First-principles data

Crystal; Symmetry; Functional; Magnetization M [μ_B/atom]
triclinic Cu₁₆Ga₁₅OsS₈Se₂₄; P1, triclinic; r²SCAN; 0.00
tetragonal Be₂Ta₃; P4/mbm, tetragonal; r²SCAN; 0.00